Computed values

formula; case; functional; remark; ¹⁷⁷Hf Fermi contact hyperfine interaction [MHz]; ¹⁷⁷Hf dipolar HFC A_dip (A∥ = A_iso + 2A_dip) [MHz]
monoclinic HfO2; complex formed by titanium at the hafnium position and an oxygen monovacancy, charge -2, spin 1, on the O site with 4 Hf at a mean 2.20 Å, about C1 symmetry, nucleus: Hf with 6 O at 2.05 to 2.26 Å, 3.25 Å from the atom with the most spin; r2SCAN on HSE06 geometries; "hardly checked against measurements for such a metal; the isotropic part lacks core polarization"; -10.4; 0.99